Calculated properties

A neutral Al-on-Sc antisite (site 3 of 4) in Sc9ZrAl2 (P4/mmm) (24-atom cell, from the pure elements) was studied in DFT-HSE06 (remark: doubtful: it includes the strain energy of another functional's geometry), where its defect formation enthalpy ΔH_f equals -0.73 eV.